{"compound": "α-cristobalite SiO2(101) with 4.9 single silanols per nm²", "system": "reaction O-AlEt2* + NH3 → O-AlEt(NH2)* + C2H6 (co-reactant's ligand exchange; following O-H* + AlEt3 → O-AlEt2* + C2H6; the grafted Al is bonded to one O and one OH of the surface), 1.63 nm² cell", "method": "r2SCAN+rVV10", "remark": "not checked against measurements", "ΔE_ads before reaction (negative if bound) [eV]": -1.04, "E(separated products) − E(separated reactants) [eV]": -0.53, "E_rxn at the most stable site found (separated products vs. separated reactants) [eV]": -1.33, "reaction energy ΔE, separated reactants → adsorbed products (before desorption) [eV]": -0.87, "E_des (product) [eV]": 0.34}
{"compound": "clean GaP(110) slab", "system": "reaction PH3(g) → PH2* + H* (dissociative adsorption; PH2 goes to the Ga atom and H to the P atom) at two bonded surface atoms (bare Ga and bare P), 1.25 nm² cell", "method": "RPBE//r2SCAN+rVV10", "remark": "not checked against measurements", "pre-reaction adsorption energy (negative = energetically favorable) [eV]": -0.25, "reaction energy relative to the separated reactants [eV]": -0.26}
{"compound": "bare TiN(100)", "system": "reaction RuCp2 → Ru(C5H5)* + C5H5* (dissociative adsorption), 1.16 nm² cell", "method": "r2SCAN+rVV10", "remark": "not checked against measurements; its electronic state is in doubt", "ΔE_ads before reaction (negative if bound) [eV]": -0.77}
{"compound": "Si(111), with one H on each top Si atom", "system": "etch step (*Si)SiH2(OH) + H2O(g) → *SiH + SiH2(OH)2(g) (H2O breaking the last Si-Si back bond), 1.15 nm² cell", "method": "HSE06-D3(BJ)//r2SCAN+rVV10 with a ωB97M-V cluster correction", "remark": "not checked against measurements", "energy of adsorption before reaction (negative = favourable) [eV]": -0.35, "net energy change from isolated reactants to isolated products [eV]": -0.81, "energy of the adsorbed products relative to the separated reactants [eV]": -1.01, "energy required to desorb the volatile reaction product [eV]": 0.20}
{"compound": "HfO2(-111) (monoclinic, chlorinated surface, 9.2 Cl/nm²)", "system": "ligand transfer Cl* + HCOOH → HCOO* + HCl, which hands HCOO to a top Hf atom (originally bonded to 4 O and 3 Cl), 1.31 nm² cell", "method": "HSE06-D3(BJ)//r2SCAN+rVV10", "remark": "not checked against measurements; includes the strain of a crowded layer", "adsorption energy of the reactant in the initial state, negative when bound [eV]": -0.46}
{"compound": "Si0.5Ge0.5(100)-(2×1), with one Cl on each dimer atom", "system": "etch step Cl2(g) → Cl (near the surface, with no covalent bond to it) + Cl (on a further Si), with none of the surface's bonds parted (the first reaction of Cl2 near the Si-Si back bond of (*Si)SiCl3; once the site has reacted with 2 Cl2), 1.22 nm² cell", "method": "rev-vdW-DF2//r2SCAN+rVV10", "remark": "not checked against measurements; includes the strain of a crowded layer; one random arrangement of the alloy", "adsorption energy of the reactant in the initial state, negative when bound [eV]": -0.19, "reaction energy from the separated reactants to the product [eV]": 0.73}
{"compound": "clean (0001) surface of Ru", "system": "reaction N2H4 → NHNH2* + H* (dissociative adsorption), 1.01 nm² cell", "method": "RPBE//r2SCAN+rVV10", "remark": "not checked against measurements", "ΔE_ads before reaction (negative if bound) [eV]": -0.77, "reaction energy relative to the separated reactants [eV]": -1.37}
{"compound": "adsorbate-free AlN(10-10)", "system": "reaction NH3(g) → NH2* + H* (dissociative adsorption; NH2 goes to the Al atom and H to the N atom) at two bonded surface atoms (bare Al and bare N), 1.23 nm² cell", "method": "r2SCAN+rVV10", "remark": "not checked against measurements", "ΔE_ads before reaction (negative if bound) [eV]": -1.95, "reaction energy relative to the separated reactants [eV]": -2.52}
{"compound": "hydroxylated α-Al2O3(0001), with 15.3 bridging OH per nm²", "system": "reaction O-H* + Al(OiPr)3 → O-Al(OiPr)2* + iPrOH (first ligand exchange), 1.37 nm² cell", "method": "RPBE//r2SCAN+rVV10", "remark": "not checked against measurements", "ΔE_ads before reaction (negative if bound) [eV]": -0.94, "E_rxn at the most stable site found (separated products vs. separated reactants) [eV]": -0.72}
{"compound": "clean GaAs(110)", "system": "reaction Mg(C5H5)2(g) → MgC5H5* + C5H5* (dissociative adsorption; MgC5H5 goes to the As atom and C5H5 to the Ga atom) at two bonded surface atoms (bare Ga and bare As), 1.35 nm² cell", "method": "ωB97M-V//r2SCAN+rVV10", "remark": "not checked against measurements", "ΔE_ads before reaction (negative if bound) [eV]": -0.88, "reaction energy relative to the separated reactants [eV]": -0.77}
{"compound": "bare Ge(111), with adatoms and rest atoms (2×2)", "system": "etch step NF3(g) → F (on 1 Ge) + NF2 (near the surface, with no covalent bond to it) (NF3 breaking its N-F bond), 1.66 nm² cell", "method": "HSE06-D3(BJ)//r2SCAN+rVV10", "remark": "not checked against measurements", "adsorption energy of the reactant in the initial state, negative when bound [eV]": -0.15}
{"compound": "H-covered Si(001)-2×1, with one C atom just under the site", "system": "reaction SiH4(g) + H* → SiH3* + H2(g) (exchange with a surface group; the molecule's Si atom gives one of its own H atoms to the leaving group, and takes the surface's) at a surface Si atom, 2.36 nm² cell", "method": "RPBE//r2SCAN+rVV10", "remark": "not checked against measurements", "ΔE_ads before reaction (negative if bound) [eV]": 0.18, "E(separated products) − E(separated reactants) [eV]": 0.15, "reaction energy ΔE, separated reactants → adsorbed products (before desorption) [eV]": 0.19, "E_des (product) [eV]": -0.04}
{"compound": "β-Si3N4(0001) surface with 6.0 NH2 groups and 6.0 NH groups per nm²", "system": "etch step (*N)2(*NH)Si(OH) + HCOOH(g) → (*N)(*NH)Si(OCHO)(OH) + *NH (HCOOH breaking the Si-N back bond (to *N)), 1.50 nm² cell", "method": "RPBE//r2SCAN+rVV10", "remark": "not checked against measurements", "energy of adsorption before reaction (negative = favourable) [eV]": -0.13, "reaction energy from separated reactants to product [eV]": 2.13, "reaction energy E_rxn of product formation at the best site located, referenced to infinitely separated reactants [eV]": 0.92}
{"compound": "clean Si(001)-(2×1)", "system": "reaction SiH2Cl2(g) → SiHCl2* + H* (dissociative adsorption; SiHCl2 goes to the As atom and H to the Si atom) at the two atoms of one dimer (bare Si and bare As), 2.36 nm² cell", "method": "r2SCAN+rVV10", "remark": "not checked against measurements", "ΔE_ads before reaction (negative if bound) [eV]": -0.46, "reaction energy relative to the separated reactants [eV]": -1.25}
{"compound": "clean GaN(11-20)", "system": "reaction In(CH3)3(g) → In(CH3)2* + CH3* (dissociative adsorption; In(CH3)2 goes to the N atom and CH3 to the Ga atom) at two bonded surface atoms (bare Ga and bare N), 1.14 nm² cell", "method": "RPBE//r2SCAN+rVV10", "remark": "not checked against measurements", "ΔE_ads before reaction (negative if bound) [eV]": -0.36, "reaction energy relative to the separated reactants [eV]": -0.69}
{"compound": "Cl-covered Si(001)-2×1, with one P atom just under the site", "system": "reaction H(g) + Cl* → HCl(g) (abstraction by a radical) at a surface Si atom, 2.36 nm² cell", "method": "RPBE//r2SCAN+rVV10", "remark": "not checked against measurements", "ΔE_ads before reaction (negative if bound) [eV]": 0.09, "E(separated products) − E(separated reactants) [eV]": -1.81, "reaction energy ΔE, separated reactants → adsorbed products (before desorption) [eV]": -1.76, "E_des (product) [eV]": -0.04}